Calculations on C-site S in 4H-SiC (P63mc) (4H polytype, hexagonal C site, neutral charge state, defect concentration 1 × 10²⁰ cm⁻³, orientationally averaged) with PBEsol (partly with r²SCAN force constants) + T-matrix and Boltzmann transport (remark: the same calculation in r2SCAN missed its lab check; from a small supercell, whose images affect the defect strongly) yield a κL (300 K, defect mass perturbation only) of 339 W/mK and a κL (300 K, defect IFC perturbation only) of 243 W/mK.